crystal; case; functional; remark; electron work function [eV]
zirconium ditelluride (ZrTe₂); isolated sheet; HSEsol; doubtful: this k-mesh is coarse for a metal; 4.96